Computed values

Calculations on trigonal KLiSeCl6 [P312] with r2SCAN+rVV10 yield a mean Bader basin volume V_Bader of K of 21.7 Å3, a mean Bader basin volume V_Bader of Li of 3.5 Å3, a mean Bader basin volume V_Bader of Se of 13.5 Å3 and a mean Bader basin volume V_Bader of Cl of 32.4 Å3. Calculations on tetragonal HfTaCo2Ir2Zn2 [P-4m2] with r2SCAN yield a shortest Ir–Zn bond length of 2.62 angstrom, a shortest Ta–Ir bond length of 2.62 angstrom, a shortest Co–Zn bond length of 2.63 angstrom, a shortest Ta–Co bond length of 2.63 angstrom and a shortest Hf–Co bond length of 2.68 angstrom. Calculations on Nb4SiTe4 [Pbam] with r2SCAN+rVV10 yield a Si–Si nearest-neighbor distance of 2.42 angstrom, a shortest Nb–Si bond length of 2.60 angstrom and a shortest Nb–Te bond length of 2.83 angstrom. With r2SCAN, we obtain for tetragonal ordered LaMg0.5Zn1.5Au2 [P-4m2] an atomic volume of 21.2 Å³ per atom. Calculations on hexagonal TiMnSn [P63/mmc] with r2SCAN yield a spontaneous magnetization of 0.46 T and a spin polarisation at the Fermi level of -21 %. With r2SCAN, we obtain for tetragonal Mg4NiRh5 [P4/mmm] a spontaneous magnetization of 0.20 T and a spin polarisation at the Fermi level of -27 %. With r2SCAN+U, we obtain for tetragonal cobalt chromate [I41md] a real part of the dielectric function at 633 nm of 2.7 and an optical dielectric constant (imaginary part, 633 nm) of 3.4. With r2SCAN, we obtain for orthorhombic Na5SrCl7 [Cmcm] an avg. Bader charge (Na) of 0.88 e, an avg. Bader charge (Sr) of 1.64 e and an avg. Bader charge (Cl) of -0.86 e.